Task: estimate the PBEsol on HSE06 geometries result for the P_In–N_P center in InP (charge +1, spin 1/2, about C3v symmetry, nucleus: In with 4 P at 2.54 to 2.61 Å, 7.05 Å from the atom with the most spin, mean of 3 alike) (remark: this charge is never the stable one; the isotropic part lacks core polarization).
Answer: ¹¹⁵In isotropic hyperfine constant 17.2 MHz and anisotropic ¹¹⁵In hyperfine interaction constant b (A∥ = a + 2b) 3.61 MHz

Task: estimate the r²SCAN on HSE06 geometries result for Hg on In's site in bixbyite In2O3 [Ia-3] (charge 0, spin 1/2, on the In site with 6 O at a mean 2.19 Å, about C2 symmetry, nucleus: In with 6 O at 2.14 to 2.23 Å, 4.35 Å from the atom with the most spin, mean of 2 alike) (remark: the isotropic part lacks core polarization).
Answer: ¹¹⁵In isotropic hyperfine constant -30.8 MHz and anisotropic ¹¹⁵In hyperfine interaction constant b (A∥ = a + 2b) -0.52 MHz